Calculated properties

Formula	Case	Theory	Remark	Defect-pair binding energy with a neighbouring V_W (positive: attractive, negative: repulsive) [eV]	Hopping barrier to a neighbouring vacant W site [eV]	Excess activation energy of vacancy-mediated hopping over W's own (hop barrier difference less vacancy binding) [eV]
V substituted at the W position in non-crystalline Ru₄₆W₂₈N₂₆	averaged over sites	PBEsol on r2SCAN geometries	not checked against measurements; a learned potential made the glass; only 2 sites gave a value; sites were chosen for an easy hop of the host's atom	-0.05	0.75	-0.50